Calculated properties

crystal; system; theory; remark; result
shorted parallel-plate capacitor made of (0001)-oriented WZ Al₀.₆₇Sc₀.₃₃N and (111)-oriented, titanium-terminated TiN electrodes; 8 cation planes thick, ordered alloy with zigzag chains of the rarer cation, rock-salt TiN strained to fit the film, abrupt single-domain model, with Mo in place of the metal of the electrode's first plane at its top interface, polarized toward the top interface, planes counted from the interface that the polarization points away from; r2SCAN+rVV10; "not checked against measurements; the electrode is strained by up to 5.6%"; "out-of-plane polar displacement of cations relative to anions in cation layer 7 0.54 angstrom; out-of-plane polar displacement of cations relative to anions in cation layer 8 0.58 angstrom"
polar tetragonal (P4mm) PbZr₀.₅Ti₀.₅O₃(001) slab between the (001) faces of two short-circuited gold electrodes; 16 cation planes thick, ending in (Zr,Ti)O2 below and PbO above, ordered alloy, fcc Au strained to fit the film, abrupt single-domain model, polarized toward the top interface, planes counted from the interface that the polarization points away from; r2SCAN+rVV10; not checked against measurements; "out-of-plane polar displacement of cations relative to anions in cation layer 7 0.32 angstrom; out-of-plane polar displacement of cations relative to anions in cation layer 8 0.42 angstrom; out-of-plane polar displacement of cations relative to anions in cation layer 9 0.32 angstrom; out-of-plane polar displacement of cations relative to anions in cation layer 10 0.42 angstrom; out-of-plane polar displacement of cations relative to anions in cation layer 11 0.32 angstrom; out-of-plane polar displacement of cations relative to anions in cation layer 12 0.42 angstrom"